[LAK on r²SCAN geometries] amorphous gallium-zinc oxide (2:1 Ga:Zn), Ga atom (bonded to 5 O; to 4 O without the defect; 3.55 Å from the defect) at an O vacancy holding two H (charge 0; as two H on metals; the missing O was bonded to 2 Ga and 1 Zn; nearest metals Ga at 2.0 Å, Zn at 2.0 Å, Ga at 2.3 Å, Ga at 3.2 Å and Ga at 3.2 Å) (remark: such values missed their lab check; a learned potential made the glass): ⁷¹Ga quadrupole coupling constant (C_Q) = -19.8 MHz
[rev-vdW-DF2] CH₂CHCH₂ on Al-terminated NiAl(100): net adsorbate charge (Bader partitioning of the electron density) = -1.95 e, ΔΦ_ads at an area of 1.0 nm² per adsorbate = 0.09 eV, highest harmonic vibrational frequency of the adsorbate = 2944 cm⁻¹
[r²SCAN+rVV10] BaF2(111), top Ba atom (originally bonded to 7 F) carrying 2 py (py = pyridine), 1.48 nm² cell (remark: a state may be metastable): Bader charge q of the barium atom = 1.72 e, overall QTAIM (Bader) charge of the ligands = 0.03 e, distance the Ba atom is displaced outwards = 0.21 angstrom, d_min(Ba–surface) = 2.66 angstrom, number of surface atoms still bonded to the Ba atom = 7
[RPBE] Ti diffusion along the coincidence interface of Cu(111) with Ta-terminated WC-type TaN(0001), matched at 4:3 surface cells, rotated by 30°, TaN strained by -0.6% and -0.6% (remark: the same calculation in r2SCAN missed its lab check; an idealized interface): substitutional titanium energy relative to the most stable titanium state there = 0.00 eV, energy of substitutional Ti paired with an Cu-site vacancy, relative to the lowest-energy Ti state there = 0.50 eV
[r²SCAN+rVV10] ZrO₂:(La,W) in the polar Pca2₁ phase, on 6.25% and 3.12% of cation sites respectively, zero external stress, one special quasi-random Zr₂₉La₂WO₆₄ cell, domain-wall-free switching with interchange of the spacer and polar layers (remark: this method missed its lab check; real films switch at far lower fields): intrinsic coercive field from the maximum slope of the switching path, forward = 6.1 MV/cm, homogeneous-switching coercive field from the path's steepest slope, backward = 7.4 MV/cm
[r²SCAN with HSE06 band edges + a polaron self-interaction correction] Al₈SbAs₇ in #216, Hf_Al, site 16e of an ordered alloy, 4 As neighbours, ⟨d⟩ = 2.48 Å (remark: this method missed its lab check on levels): no-phonon line energy for hole trapping by the defect in charge state 0 = 1.36 eV, Franck-Condon shift d_FC for capture of a hole by a center of charge 0 = 0.09 eV, emission linewidth at 300 K for hole capture by the 0 charge state = 0.16 eV
[RPBE on rescaled PBEsol geometries] ruthenium (Ru) in #194, tungsten impurity atom on the (0001) facet, A step (close-packed, square microfacet) of the unreconstructed stepped (011̄9) surface, 10.5 Å mean terrace width, A/B steps alternating, 1 W every 8.1 Å along the step, referenced to substitutional W on a mid-terrace Ru site in the top layer (remark: not checked against measurements): site energy E_site of an impurity substituting for a host Ru atom in the step-edge row = 0.27 eV, site energy for substitution of a top-layer Ru atom at the foot of the step = -0.26 eV, site energy of the solute adsorbed at the step, with a bulk reservoir for the extra ruthenium atom = 0.52 eV, site energy as a terrace adatom (extra Ru atom referenced to the bulk) = 1.73 eV
[LAK on r²SCAN geometries] amorphous gallium-zinc oxide (1:1 Ga:Zn), O atom (bonded to 3 Ga and 1 Zn; 2.52 Å from the defect) at an O vacancy (charge +2; the missing O was bonded to 2 Ga and 1 Zn; nearest metals Zn at 1.8 Å, Ga at 2.0 Å, Ga at 2.4 Å, Ga at 3.0 Å and Zn at 3.2 Å) (remark: such values missed their lab check; a learned potential made the glass): C_Q(¹⁷O) = 4.07 MHz
[rev-vdW-DF2] bare Mo(110), band of the C-H stretch of CH3 bonded to three Mo (one mode per cell) at the reacting site before the step Me* → CH2* + H* (earlier: Me is adsorbed alone), 1.1 nm² cell (remark: such values missed their lab check in r2SCAN+rVV10): ν̃_harm = 2798 cm⁻¹
[binary-encounter-Bethe (BEB) theory on G0W0 levels//ωB97X-D3(BJ)] gaseous RhBr(CO)3, name: bromotricarbonylrhodium (remark: not checked against measurements): total EI cross section (70 eV) = 18.9 Å², total EI cross section (100 eV) = 18.8 Å², total EI cross section (200 eV) = 15.4 Å², total EI cross section (500 eV) = 9.35 Å², total EI cross section (1000 eV) = 5.75 Å²
[DFT-r2SCAN] interstitial O in amorphous In-Ga oxide (In:Ga = 2:1), mean over sites (remark: a learned potential made the glass; not checked against measurements; it may sooner change its charge at most sites; a lower hop is often missed): lowest single-hop barrier (charge 0, the O-O bond passes to another pair of O) = 0.99 eV
[DFT-HSE06] W_Ga point defect close to the interface of amorphous HfO₂ on amorphous InGa₃Zn₂O₈, interface 2, depth 0.9 Å into a-InGa₃Zn₂O₈, 4 oxygen neighbors (remark: one site in one model; one charge is only metastable; a charge may be bound only by the small cell): (0/-1) charge transition level above the a-InGa₃Zn₂O₈ VBM = 4.20 eV, E_c − E(0/-1), amorphous InGa₃Zn₂O₈ = -1.34 eV, (0/-1) charge transition level above the a-HfO₂ VBM = 4.11 eV, E_c − E(0/-1), amorphous HfO₂ = 1.45 eV
[one-shot HSE06 on r²SCAN+rVV10 orbitals and geometries] a free-standing (101) film of 6 cation layers cut from anatase (I41/amd) TiO2, 2×1 cell, bare, doped with 1 Zr for Ti per 39 Å² cell, dopants in the middle layers (remark: not checked against measurements; one-shot gaps come out too wide in this compound; the k-mesh can miss a band edge): electron affinity referenced to the higher of the slab's two vacuum levels = 4.26 eV, electron affinity χ at the face with the lower vacuum level = 4.19 eV, theoretical E_gap (counting any surface states) = 4.16 eV
[HSE06 on r²SCAN+rVV10 geometries] Sn-doped antipolar orthorhombic Pbca Hf₀.₅Zr₀.₅O₂ with 6.25% of the cation sites occupied by Sn, -2% biaxial strain relative to the polar phase's (001) plane, lowest-energy orientation for this phase, one Hf₁₅Zr₁₅Sn₂O₆₄ SQS cell (remark: not checked against measurements): HOMO offset relative to the polar Pca2_1 film, with levels aligned at the anions = -0.12 eV, conduction band minimum relative to that of the polar Pca21 film (aligned at the anions) = -0.21 eV
[DFT-HSE06] sinoite (disilicon dinitride oxide), P_Si-B_Si pair, charge -1, spin 1/2, about C1 symmetry, nucleus: N with 1 B at 1.59 Å, 1 P at 1.68 Å and 1 Si at 1.74 Å, 1.68 Å from the atom with the most spin (remark: this charge is never the stable one): PAW-sphere p spin population of the atom = 0.066 electrons
[DFT-r2SCAN] amorphous indium-gallium oxide (1:1 In:Ga), Ga atom (bonded to 5 O; 2.42 Å from the defect) at interstitial H (charge -1; as a hydroxyl; nearest metals In at 2.4 Å, Ga at 2.4 Å, Ga at 2.5 Å, Ga at 2.8 Å and Ga at 3.1 Å) (remark: such values missed their lab check; a learned potential made the glass; it may ionize in a larger cell; metals trap two of the electrons, and in HSE06 such forms are almost never as stable as charge +1): ⁷¹Ga quadrupole coupling constant (C_Q) = 13.8 MHz, electric-field-gradient (EFG) asymmetry η = 0.34
[RPBE//rev-vdW-DF2] the reaction Si3H8* → SiH3SiH2* + SiH3* on Co/Si-terminated CoSi(100) precovered with 1.9 (EtCp) per nm², 1.56 nm² cell (remark: it may split as it lands): E_a from the adsorbed reactant = 0.49 eV
[harmonic transition-state theory on RPBE//rev-vdW-DF2] HCOOH(a) → HCO(a) + OH(a) on Ir(111) precovered with 2.9 × 10¹⁴ CH₂CHCH₂/cm², surface cell area 1.03 nm² (remark: the reactant is unbound in this method, so this means little): log10 of the rate constant of the forward reaction in s⁻¹ at 200 °C = 3.2, log10 of the rate constant of the forward reaction in s⁻¹ at 300 °C = 4.7, log10 of the rate constant of the forward reaction in s⁻¹ at 400 °C = 5.7
[ωB97X-D3(BJ)] reactant complex of the gas-phase reaction HfCpCl3 + Si(OH)3(Si(OH)3) → Hf(Si(OH)3)Cl3 + Si(OH)3(cyclo[CHCHCHCHCH]), singlet; second reactant: a molecular model of an oxygen vacancy, which is an Si-Si bond; surface modeled: silica: Hf–C separation for the bond that undergoes scission in the reaction = 2.48 angstrom, Hf-C Mayer bond order (bond broken by the reaction) = 1.94, length of the silicon–silicon bond that breaks during the reaction = 2.31 angstrom, Mayer bond order of the silicon–silicon bond that breaks during the reaction = 0.89, hafnium–silicon distance for the bond that the reaction forms = 3.60 angstrom, Mayer bond index of the Hf-Si bond that the reaction creates = 0.00
[DFT-r2SCAN] OsAl in #221, vacancy-mediated K diffusion, occupying the Al lattice site, associated with a missing Al atom (remark: in the lowest pair an atom of Os has filled the Al vacancy and left its own site empty): net atomic charge of K from Bader analysis, lowest-energy state = 0.51 e, m_K, lowest-energy state = 0 μ_B, relaxation volume Ω_rel of the lowest-energy state = 8.2 Å³, shortest K–Al interatomic distance in the most stable configuration = 2.70 angstrom, shortest K–Os interatomic distance in the most stable configuration = 2.71 angstrom
[HISS] 4H-SiC in P63mc, Ga on Si's site next to a vacancy of Si, on the hexagonal site of Si and the hexagonal site of Si, net spin 1 μB at charge 0 and 2 μB at charge -1, in a metastable form at charge -1 (remark: the same atoms are lower as another defect; may be a broken-symmetry spin state; the spin is unsure; the pair isn't bound at some charges): configuration coordinate displacement ΔQ for the 0/-1 transition = 0.98 amu^½ Å, maximum atomic displacement between charge states 0 and -1 = 0.17 angstrom
[DFT-r2SCAN] amorphous Ga-Zn oxide (Ga:Zn = 5:1), O atom (bonded to 2 Ga and 1 Zn at 1.92 to 1.96 Å), defect-free, quenched sample 4 (remark: such values missed their lab check; a learned potential made the glass; the sign means little, as η is near 1): C_Q(¹⁷O) = -3.49 MHz, electric-field-gradient (EFG) asymmetry η = 0.99
[ωB97X-D3(BJ)] gas-phase abstraction Sc(N(CH₃)₂)3 + OH → Sc(CH₃NCH₂)(N(CH₃)₂)2 + H₂O: partial atomic charge (Hirshfeld) on Sc in product 1 = 0.60 e, r_O–H (new bond in product 2) = 0.96 angstrom, O–H Mayer bond order in the second product (new bond) = 1.00, O Hirshfeld charge (product 2) = -0.33 e
[r²SCAN+rVV10] SnF₄ (001) surface, reaction Sn(dmae)* + 3 F* → Sn vacancy + SnF3(dmae)(g) (dmae = 2-dimethylaminoethoxide) at a top Sn atom (originally bonded to 6 F), 1.65 nm² surface cell (remark: not checked against measurements): etch product desorption energy = 5.11 eV